| compound | case | method | remark | result |
|---|---|---|---|---|
| IrAl (CsCl prototype), Σ3 (111)[1$\bar{1}$0] symmetric tilt grain boundary, S on Al site | most stable site, one solute atom per 0.62 nm² | r2SCAN | - | solute-to-nearest-Ir distance for the S solute 2.52 Å; solute-to-nearest-Al distance for the S solute 2.68 Å; net Bader charge of the S solute -0.58 e; Voronoi cell volume of the S solute 17.6 Å3 |
| interfacial S in the Ir(111)/Al$_{2}$O$_{3}$(0001) coincidence interface (alpha polymorph of Al$_{2}$O$_{3}$, Al-terminated) | most stable site, one solute atom per 0.77 nm², matched at 3:1 surface cells, rotated by 30°, Al2O3 strained by -1.1% and -1.1% | r2SCAN | an idealized interface, with no sites tried inside the Al2O3 | solute-to-nearest-Ir distance for the S solute 2.30 Å; solute-to-nearest-O distance for the S solute 2.80 Å; solute-to-nearest-Al distance for the S solute 2.97 Å; net Bader charge of the S solute -0.27 e; Voronoi cell volume of the S solute 14.7 Å3 |